Cu on free-standing pristine 1L h-BN under +2% biaxial strain (tensile), relaxed adsorption geometry | r2SCAN+rVV10 (remark: this method missed its lab check) | normal distance to the central plane of the 2D layer: 2.09 angstrom
isolated Ag atom on unsupported graphene with a carbon divacancy, transition-state structure for through-plane migration across the sheet | r2SCAN+rVV10 | normal distance to the central plane of the 2D layer: 1.36 angstrom | Q_B(Ag): 0.51 e | distance of closest approach between Ag and C atoms: 2.26 angstrom | energy cost of deforming the sheet: 0.73 eV
single Ti atom on freestanding pristine monolayer PtS2 in the 1T phase, relaxed adsorption geometry | r2SCAN+rVV10 (remark: this method missed its lab check) | normal distance to the central plane of the 2D layer: 1.22 angstrom
isolated Ta atom on a suspended pristine GaS monolayer, transition-state structure for through-plane migration across the sheet | r2SCAN+rVV10 | normal distance to the central plane of the 2D layer: 1.28 angstrom | Q_B(Ta): 1.13 e | Hirshfeld spin moment of Ta: 0.57 Bohr magnetons | total spin moment of the cell: 1 Bohr magnetons | distance of closest approach between Ta and S atoms: 2.35 angstrom | distance of closest approach between Ta and Ga atoms: 2.35 angstrom